C7H8N4Te in P2_1 (-1% isotropic strain within the (010) plane) was studied in HISS (remark: doubtful), where its mean electron effective mass equals 4.33 electron masses.